{"compound": "AlCTi₂", "space_group": "R3m", "method": "DFT (r2SCAN)", "Ti phonon band center [cm-1]": 288, "Al phonon band center [cm-1]": 220, "C phonon band center [cm-1]": 608}
{"compound": "AlO₅SrTa", "space_group": "C2/c", "method": "DFT (r2SCAN)", "Sr phonon band center [cm-1]": 138, "Al phonon band center [cm-1]": 472, "Ta phonon band center [cm-1]": 182, "O phonon band center [cm-1]": 459}
{"compound": "CrTi6O12", "space_group": "P-1", "method": "r²SCAN+U", "Cr phonon band center [cm-1]": 318, "Ti phonon band center [cm-1]": 287, "O phonon band center [cm-1]": 452}
{"compound": "LaNO₄", "space_group": "Pcca", "method": "r²SCAN+rVV10", "La phonon band center [cm-1]": 142, "N phonon band center [cm-1]": 932, "O phonon band center [cm-1]": 449}
{"compound": "EuGa₂O₈Si₂", "space_group": "P-3", "method": "DFT (r2SCAN)", "phonon band center [cm-1]": 440, "Debye temperature θ_D from the average phonon frequency [K]": 844, "widest phononic band gap [cm-1]": 198, "vibrational zero-point energy [meV atom⁻¹]": 81.8, "isochoric specific heat capacity (298 K) [kJ/(kg K)]": 0.469}
{"compound": "CuNd₂O₁₄S₂Te₂", "space_group": "P-1", "method": "DFT (r2SCAN)", "Nd phonon band center [cm-1]": 138, "Cu phonon band center [cm-1]": 205, "Te phonon band center [cm-1]": 183, "S phonon band center [cm-1]": 680, "O phonon band center [cm-1]": 471}
{"compound": "BaF₄Fe", "space_group": "Cmc2₁", "method": "r²SCAN+U", "Ba phonon band center [cm-1]": 97, "Fe phonon band center [cm-1]": 218, "F phonon band center [cm-1]": 244}
{"compound": "Ba₂Cu₃O₇Y", "space_group": "Pmmm", "method": "DFT (r2SCAN)", "Ba phonon band center [cm-1]": 110, "Y phonon band center [cm-1]": 168, "Cu phonon band center [cm-1]": 220, "O phonon band center [cm-1]": 351}
{"compound": "EuLi₂O₄Si", "space_group": "P3₁21", "method": "DFT (r2SCAN)", "phonon band center [cm-1]": 425, "Debye temperature θ_D from the average phonon frequency [K]": 815, "widest phononic band gap [cm-1]": 218, "vibrational zero-point energy [meV atom⁻¹]": 79.0, "isochoric specific heat capacity (298 K) [kJ/(kg K)]": 0.544}
{"compound": "BaMn2O4", "space_group": "P21/m", "method": "r²SCAN+U", "Ba phonon band center [cm-1]": 105, "Mn phonon band center [cm-1]": 272, "O phonon band center [cm-1]": 406}
{"compound": "Na2MnP2O7", "space_group": "P-1", "method": "r²SCAN+U", "Na phonon band center [cm-1]": 164, "Mn phonon band center [cm-1]": 190, "P phonon band center [cm-1]": 639, "O phonon band center [cm-1]": 496}
{"compound": "Ag₂BInSe₄", "space_group": "I-4", "method": "DFT (r2SCAN)", "Ag phonon band center [cm-1]": 71, "In phonon band center [cm-1]": 121, "B phonon band center [cm-1]": 511, "Se phonon band center [cm-1]": 159}
{"compound": "SrVTeO6", "space_group": "P-31c", "method": "DFT (r2SCAN)", "Sr phonon band center [cm-1]": 120, "V phonon band center [cm-1]": 314, "Te phonon band center [cm-1]": 239, "O phonon band center [cm-1]": 446}
{"compound": "AlCCl₄CuO", "space_group": "P-1", "method": "r²SCAN+rVV10", "Cu phonon band center [cm-1]": 127, "Al phonon band center [cm-1]": 362, "C phonon band center [cm-1]": 666, "O phonon band center [cm-1]": 448, "Cl phonon band center [cm-1]": 177}
{"compound": "Ga₂SSeTe", "space_group": "Cc", "method": "r²SCAN+rVV10", "Ga phonon band center [cm-1]": 171, "Te phonon band center [cm-1]": 116, "Se phonon band center [cm-1]": 151, "S phonon band center [cm-1]": 233}
{"compound": "NaClO2·3H2O", "space_group": "P-1", "method": "r²SCAN+rVV10", "Na phonon band center [cm-1]": 199, "H phonon band center [cm-1]": 1698, "Cl phonon band center [cm-1]": 269, "O phonon band center [cm-1]": 363}